BEEF-vdW gives La2NiSn (space group #62) a formation energy of -0.62 eV per atom.
MACE-MPA-0 (machine-learned potential) gives BaPbAl4S8 (space group #89) a volume of 24.9 Å³ per atom.
DFT (r2SCAN) gives Cs2CdSbH (space group #11) (keeping the Cs2CdAsH lattice) a hole mass (harmonic mean over directions) of 0.342 m_e and a median energy of the optical transitions of 3.938 eV.
optB88-vdW predicts that Lu3Ru2Zn4 (space group #12) has a volume of 18.6 Å³ per atom.